Calculated properties

We ran SevenNet-l3i5 (machine-learned potential) on Mn₂Fe₂Co in R3m and found that its shear modulus (Hill average) is 102.4 GPa, its Young's modulus (Hill average) is 276.1 GPa, its elastic constant C11 is 462.3 GPa, its elastic constant C12 is 216.8 GPa, its elastic constant C13 is 202.3 GPa and its elastic constant C33 is 568.0 GPa.
We ran SevenNet-l3i5 (machine-learned potential) on Ba3SrNb2O9 in P-3m1 and found that its shear modulus (Hill average) is 49.43 GPa, its Young's modulus (Hill average) is 125.3 GPa, its elastic constant C11 is 176.1 GPa, its elastic constant C12 is 62.56 GPa, its elastic constant C13 is 59.29 GPa and its elastic constant C33 is 114.0 GPa.
When Mg₃Y₂CuAu in Amm2 is calculated with PET-OMat-S (machine-learned potential), the shear modulus (Hill average) is 16.84 GPa, the Young's modulus (Hill average) is 45.37 GPa, the highest zone-centre vibration of the computed cell is 229.9 cm⁻¹, the energy of mixing from Mg3Y2Cu2 and Mg3Y2Au2 in the Cmmm structure is -3.592 meV/atom, the Poisson's ratio (Hill average) is 0.347 and the longitudinal speed of sound in a polycrystal is 3.725 km/s.
When Zn₂TeSe in P4mm is calculated with rVV10, the shear modulus (Hill average) is 15.28 GPa, the Young's modulus (Hill average) is 38.35 GPa, the energy of mixing from ZnTe and ZnSe in the P4/nmm structure is 10.33 meV/atom and the Poisson's ratio (Hill average) is 0.255.
We ran PBEsol on SrCaScAgTe₄ in P2/m and found that its shear modulus (Hill average) is 21.18 GPa, its Young's modulus (Hill average) is 55.33 GPa, its highest zone-centre vibration of the computed cell is 226.7 cm⁻¹, its Poisson's ratio (Hill average) is 0.306, its longitudinal speed of sound in a polycrystal is 3.683 km/s and its transverse speed of sound in a polycrystal is 1.947 km/s.
When Nb3CrAl2C2 in P3m1 is calculated with PET-OMat-S (machine-learned potential), the shear modulus (Hill average) is 104.3 GPa, the Young's modulus (Hill average) is 257.0 GPa, the elastic constant C11 is 289.1 GPa, the elastic constant C12 is 82.52 GPa, the elastic constant C13 is 109.7 GPa and the elastic constant C33 is 254.6 GPa.
When BNbO4 in F-43m is calculated with SevenNet-l3i5 (machine-learned potential), the shear modulus (Hill average) is 27.93 GPa, the Young's modulus (Hill average) is 78.06 GPa, the elastic constant C11 is 152.4 GPa, the elastic constant C12 is 114.6 GPa, the elastic constant C44 is 36.31 GPa and the Poisson's ratio (Hill average) is 0.398.
When Sc₄PtNi₃ in R3̄m is calculated with MACE-MPA-0 (machine-learned potential), the shear modulus (Hill average) is 45.66 GPa, the Young's modulus (Hill average) is 121.0 GPa, the elastic constant C11 is 173.3 GPa, the elastic constant C12 is 84.78 GPa, the elastic constant C13 is 86.06 GPa and the elastic constant C33 is 175.5 GPa.
We ran PBEsol on Ga₄Al₃P₇ in I4̄m2 and found that its shear modulus (Hill average) is 49.54 GPa, its Young's modulus (Hill average) is 124.6 GPa, its elastic constant C11 is 161.4 GPa and its elastic constant C12 is 33.30 GPa.
We ran GFN1-xTB (tight binding) on B₅N₃As₂ in Cm and found that its shear modulus (Hill average) is 197.3 GPa, its Young's modulus (Hill average) is 468.4 GPa, its Poisson's ratio (Hill average) is 0.187 and its Vickers hardness (empirical estimate) is 29.80 GPa.
When ZrTi3Ta2Ge4 in Amm2 is calculated with PET-OMat-S (machine-learned potential), the shear modulus (Hill average) is 88.76 GPa, the Young's modulus (Hill average) is 221.8 GPa, the highest zone-centre vibration of the computed cell is 304.3 cm⁻¹, the energy of mixing from Ti2TaGe2 and Zr2TaGe2 in the P4/mbm structure is 16.37 meV/atom, the Poisson's ratio (Hill average) is 0.249 and the longitudinal speed of sound in a polycrystal is 5.521 km/s.
When TiV2Ir in Ama2 is calculated with PET-OMAD-S (machine-learned potential), the shear modulus (Hill average) is 92.65 GPa, the Young's modulus (Hill average) is 241.7 GPa, the Poisson's ratio (Hill average) is 0.304, the longitudinal speed of sound in a polycrystal is 5.662 km/s, the transverse speed of sound in a polycrystal is 3.003 km/s and the elastic Debye temperature is 416.4 K.
We ran r2SCAN on Cs₄Au₂Cu₂TeSe₂S in P1 and found that its shear modulus (Hill average) is 5.61 GPa, its Young's modulus (Hill average) is 14.93 GPa, its energy of mixing from Cs2AuCuTeSe and Cs2AuCuSeS in the Cm structure is 3.831 meV/atom, its Poisson's ratio (Hill average) is 0.332, its longitudinal speed of sound in a polycrystal is 2.143 km/s and its transverse speed of sound in a polycrystal is 1.075 km/s.
We ran SevenNet-l3i5 (machine-learned potential) on Ba2CaCu2ZnO6 in P4/mmm and found that its shear modulus (Hill average) is 35.19 GPa, its Young's modulus (Hill average) is 91.29 GPa, its elastic constant C11 is 160.0 GPa, its elastic constant C12 is 70.16 GPa, its elastic constant C13 is 28.43 GPa and its elastic constant C33 is 119.5 GPa.
When Ca₂PtO₄ in Pbam is calculated with MACE-MPA-0+D3(BJ) (machine-learned potential), the shear modulus (Hill average) is 54.77 GPa, the Young's modulus (Hill average) is 143.6 GPa, the Poisson's ratio (Hill average) is 0.311, the longitudinal speed of sound in a polycrystal is 5.568 km/s, the transverse speed of sound in a polycrystal is 2.917 km/s and the elastic Debye temperature is 418.5 K.
We ran MACE-MPA-0 (machine-learned potential) on Ta₂NbIn₂Se₆ in R32 and found that its shear modulus (Hill average) is 20.93 GPa, its Young's modulus (Hill average) is 53.79 GPa, its elastic constant C11 is 116.1 GPa, its elastic constant C12 is 36.41 GPa, its elastic constant C13 is 18.12 GPa and its elastic constant C33 is 44.86 GPa.
We ran PET-MAD-S 1.6+D3(BJ) (machine-learned potential) on Ca₂MgPAs in Cmc2₁ and found that its shear modulus (Hill average) is 35.66 GPa, its Young's modulus (Hill average) is 86.67 GPa, its Poisson's ratio (Hill average) is 0.215, its longitudinal speed of sound in a polycrystal is 5.795 km/s, its transverse speed of sound in a polycrystal is 3.491 km/s and its elastic Debye temperature is 399.1 K.
When Pt₂Pd₅ in C2/m is calculated with EAM (force field), the shear modulus (Hill average) is 61.58 GPa, the Young's modulus (Hill average) is 170.3 GPa, the Poisson's ratio (Hill average) is 0.383, the longitudinal speed of sound in a polycrystal is 4.659 km/s, the transverse speed of sound in a polycrystal is 2.030 km/s and the elastic Debye temperature is 279.0 K.
When MgHgGePbP₄ in I4̄ is calculated with PBEsol, the shear modulus (Hill average) is 27.68 GPa, the Young's modulus (Hill average) is 72.43 GPa, the elastic constant C11 is 90.82 GPa, the elastic constant C12 is 52.30 GPa, the elastic constant C13 is 50.93 GPa and the elastic constant C33 is 78.73 GPa.
We ran PET-OMat-S (machine-learned potential) on CdHgSeTe in Pmc2₁ and found that its shear modulus (Hill average) is 13.40 GPa, its Young's modulus (Hill average) is 35.88 GPa and its Poisson's ratio (Hill average) is 0.339.
When Fe2Co5Si in Pbam is calculated with PET-OMat-S (machine-learned potential), the shear modulus (Hill average) is 93.51 GPa, the Young's modulus (Hill average) is 240.3 GPa, the Poisson's ratio (Hill average) is 0.285, the longitudinal speed of sound in a polycrystal is 6.167 km/s, the transverse speed of sound in a polycrystal is 3.382 km/s and the elastic Debye temperature is 504.3 K.
We ran MACE-MPA-0 (machine-learned potential) on InPd₄Sb₃ in Imm2 and found that its shear modulus (Hill average) is 25.42 GPa, its Young's modulus (Hill average) is 69.91 GPa, its Poisson's ratio (Hill average) is 0.375, its longitudinal speed of sound in a polycrystal is 3.764 km/s, its transverse speed of sound in a polycrystal is 1.683 km/s and its elastic Debye temperature is 205.1 K.
When La₂Cu₈AlIn in Immm is calculated with SevenNet-0 (machine-learned potential), the shear modulus (Hill average) is 27.62 GPa, the Young's modulus (Hill average) is 75.28 GPa, the highest zone-centre vibration of the computed cell is 295.6 cm⁻¹, the energy of mixing from LaCu4In and LaCu4Al in the Cmmm structure is 0.618 meV/atom, the Poisson's ratio (Hill average) is 0.363 and the longitudinal speed of sound in a polycrystal is 4.135 km/s.
When Ba₃SiO₅ in P4̄3m is calculated with SevenNet-0+D3(BJ) (machine-learned potential), the shear modulus (Hill average) is 30.39 GPa, the Young's modulus (Hill average) is 80.53 GPa, the elastic constant C11 is 103.5 GPa, the elastic constant C12 is 63.31 GPa, the elastic constant C44 is 40.09 GPa and the Poisson's ratio (Hill average) is 0.325.